## downeyite (selenium(IV) oxide)
rev-vdW-DF2 results
absorption edge at α = 10 μm⁻¹: 3.759 eV
optical reflectance for 589 nm light: 16.22 %
index of refraction at 589 nm: 2.348
imaginary part of the refractive index at 589 nm: 0.000
index of refraction at 193 nm: 1.539
imaginary part of the refractive index at 193 nm: 1.427
experimental value: refractive index = 1.76 (at 589 nm)

## Cd1 I3 (C2, no. 5), (100) in-plane biaxial strain of +2.4%
HSE results
absorption edge at α = 10 μm⁻¹: 3.131 eV
optical reflectance for 589 nm light: 15.12 %
index of refraction at 589 nm: 2.272
imaginary part of the refractive index at 589 nm: 0.000
index of refraction at 193 nm: 1.868
imaginary part of the refractive index at 193 nm: 0.563

## Mg2 O4 Pb1 (C2/m, no. 12)
r²SCAN results
absorption edge at α = 10 μm⁻¹: 3.022 eV
optical reflectance for 589 nm light: 16.26 %
index of refraction at 589 nm: 2.349
imaginary part of the refractive index at 589 nm: 0.064
index of refraction at 193 nm: 2.045
imaginary part of the refractive index at 193 nm: 0.531

## Cd1 Mg3 Se4 (Pmm2, no. 25)
HLE17 results
absorption edge at α = 10 μm⁻¹: 3.788 eV
optical reflectance for 589 nm light: 13.79 %
index of refraction at 589 nm: 2.181
imaginary part of the refractive index at 589 nm: 0.000
index of refraction at 193 nm: 2.664
imaginary part of the refractive index at 193 nm: 1.541

## Mn1 O8 Sc2 Te1 (Cmmm, no. 65), ferromagnetic configuration
r²SCAN results
absorption edge at α = 10 μm⁻¹: 2.969 eV
index of refraction at 589 nm: 2.590
imaginary part of the refractive index at 589 nm: 0.127
index of refraction at 193 nm: 2.126

## BeCu2GeS4 (Fmm2)
HSE results
absorption edge at α = 10 μm⁻¹: 3.311 eV
optical reflectance for 589 nm light: 20.50 %
index of refraction at 589 nm: 2.652
imaginary part of the refractive index at 589 nm: 0.081
index of refraction at 193 nm: 2.785
imaginary part of the refractive index at 193 nm: 1.397

## Hf2 O6 Pb1 Sr1 (Imm2, no. 44)
HSE results
absorption edge at α = 10 μm⁻¹: 5.072 eV
optical reflectance for 589 nm light: 13.82 %
index of refraction at 589 nm: 2.183
imaginary part of the refractive index at 589 nm: 0.000
index of refraction at 193 nm: 2.834
imaginary part of the refractive index at 193 nm: 1.192

## chalcopyrite silver aluminum diselenide, -1% uniaxial deformation along [001]
HSE03 results
absorption edge at α = 10 μm⁻¹: 3.604 eV
optical reflectance for 589 nm light: 20.51 %
index of refraction at 589 nm: 2.655
imaginary part of the refractive index at 589 nm: 0.009
index of refraction at 193 nm: 2.368
imaginary part of the refractive index at 193 nm: 1.480
experimental value: unstrained AgAlSe2 (chalcopyrite, I-42d): refractive index = 2.47

## La1 O1 S2 Sc1 (P4/nmm, no. 129)
revPBE0 results
absorption edge at α = 10 μm⁻¹: 3.988 eV
optical reflectance for 589 nm light: 17.73 %
index of refraction at 589 nm: 2.454
imaginary part of the refractive index at 589 nm: 0.014
index of refraction at 193 nm: 2.394
imaginary part of the refractive index at 193 nm: 1.162

## Ge1 Mg3 S2 Se2 (Cmmm, no. 65)
GGA-PBEsol results
absorption edge at α = 10 μm⁻¹: 2.249 eV
optical reflectance for 589 nm light: 36.13 %
index of refraction at 589 nm: 4.004
imaginary part of the refractive index at 589 nm: 0.195
index of refraction at 193 nm: 1.978
imaginary part of the refractive index at 193 nm: 2.138

## As2 O6 Se1 (Ccce, no. 68)
r²SCAN results
remark: doubtful: it relaxed to a cell whose proportions differ from the given one's by over 8%
absorption edge at α = 10 μm⁻¹: 2.483 eV
optical reflectance for 589 nm light: 24.52 %
index of refraction at 589 nm: 2.949
imaginary part of the refractive index at 589 nm: 0.181
index of refraction at 193 nm: 1.800
imaginary part of the refractive index at 193 nm: 1.126

## tin niobate (C2/c, no. 15)
r2SCAN0 results
absorption edge at α = 10 μm⁻¹: 3.692 eV
optical reflectance for 589 nm light: 16.88 %
index of refraction at 589 nm: 2.394
imaginary part of the refractive index at 589 nm: 0.000
index of refraction at 193 nm: 2.767
imaginary part of the refractive index at 193 nm: 1.460

## yttrium scandate (Pnma, no. 62), -2% uniaxial deformation along [001]
evGW0@r2SCAN results
absorption edge at α = 10 μm⁻¹: 7.544 eV
optical reflectance for 589 nm light: 10.28 %
index of refraction at 589 nm: 1.944
imaginary part of the refractive index at 589 nm: 0.000
index of refraction at 193 nm: 2.298
imaginary part of the refractive index at 193 nm: 0.000

## I2 Sr2 Te1 (P-3m1, no. 164)
DD-r2SCANH results
absorption edge at α = 10 μm⁻¹: 4.956 eV
optical reflectance for 589 nm light: 10.96 %
index of refraction at 589 nm: 1.990
imaginary part of the refractive index at 589 nm: 0.000
index of refraction at 193 nm: 2.454
imaginary part of the refractive index at 193 nm: 0.720

## Cu1 Nb1 O3 (P21/c, no. 14)
GW (G0W0 from r2SCAN) results
absorption edge at α = 10 μm⁻¹: 1.822 eV
optical reflectance for 589 nm light: 34.33 %
index of refraction at 589 nm: 3.591
imaginary part of the refractive index at 589 nm: 0.892
index of refraction at 193 nm: 2.310
imaginary part of the refractive index at 193 nm: 1.474

## MgInCl5 (Immm)
GGA-PBEsol results
absorption edge at α = 10 μm⁻¹: 2.984 eV
optical reflectance for 589 nm light: 12.82 %
index of refraction at 589 nm: 2.115
imaginary part of the refractive index at 589 nm: 0.017
index of refraction at 193 nm: 1.842
imaginary part of the refractive index at 193 nm: 0.860

## Ir8 S7 Te5 (P1, no. 1)
HSE results
absorption edge at α = 10 μm⁻¹: 1.367 eV
optical reflectance for 589 nm light: 47.10 %
index of refraction at 589 nm: 4.855
imaginary part of the refractive index at 589 nm: 1.558
index of refraction at 193 nm: 2.033
imaginary part of the refractive index at 193 nm: 2.200

## Cd8 S6 Se1 Te1 (Pm, no. 6), same cell size and shape as Hg8S6TeSe
GGA-PBEsol results
absorption edge at α = 10 μm⁻¹: 2.554 eV
optical reflectance for 589 nm light: 22.55 %
index of refraction at 589 nm: 2.779
imaginary part of the refractive index at 589 nm: 0.269
index of refraction at 193 nm: 2.135
imaginary part of the refractive index at 193 nm: 1.875

## Ac2 Hf1 N2 Te2 (I4/mmm, no. 139)
revPBE0 results
absorption edge at α = 10 μm⁻¹: 2.992 eV
optical reflectance for 589 nm light: 25.31 %
index of refraction at 589 nm: 3.025
imaginary part of the refractive index at 589 nm: 0.001
index of refraction at 193 nm: 2.933
imaginary part of the refractive index at 193 nm: 2.025

## calcium titanium oxide (P4/mbm, no. 127)
r²SCAN results
absorption edge at α = 10 μm⁻¹: 3.127 eV
optical reflectance for 589 nm light: 18.91 %
index of refraction at 589 nm: 2.539
imaginary part of the refractive index at 589 nm: 0.000
index of refraction at 193 nm: 1.780
imaginary part of the refractive index at 193 nm: 0.919
experimental value: CaTiO3 (perovskite, Pnma): refractive index = 2.34 (mean index)

## Ag1 Cl1 H2 O1 (Pmma, no. 51), (001) in-plane biaxial strain of -1%
HSE results
absorption edge at α = 10 μm⁻¹: 5.228 eV
optical reflectance for 589 nm light: 8.030 %
index of refraction at 589 nm: 1.791
imaginary part of the refractive index at 589 nm: 0.000
index of refraction at 193 nm: 1.944
imaginary part of the refractive index at 193 nm: 0.481

## Ca1 Pb1 Te2 (P4/mmm, no. 123)
SG4 results
absorption edge at α = 10 μm⁻¹: 1.446 eV
optical reflectance for 589 nm light: 61.05 %
index of refraction at 589 nm: 4.654
imaginary part of the refractive index at 589 nm: 3.978
index of refraction at 193 nm: 1.087
imaginary part of the refractive index at 193 nm: 2.044

## Bi1 C3 N6 Y1 (Cm, no. 8)
DD-PBE0 results
absorption edge at α = 10 μm⁻¹: 3.610 eV
optical reflectance for 589 nm light: 17.25 %
index of refraction at 589 nm: 2.420
imaginary part of the refractive index at 589 nm: 0.000
index of refraction at 193 nm: 1.900
imaginary part of the refractive index at 193 nm: 1.378

## Ge1 O2 Sn1 (Pc, no. 7), (010) in-plane biaxial strain of -0.5%
rev-vdW-DF2 results
absorption edge at α = 10 μm⁻¹: 2.904 eV
optical reflectance for 589 nm light: 23.61 %
index of refraction at 589 nm: 2.890
imaginary part of the refractive index at 589 nm: 0.003
index of refraction at 193 nm: 1.559
imaginary part of the refractive index at 193 nm: 1.268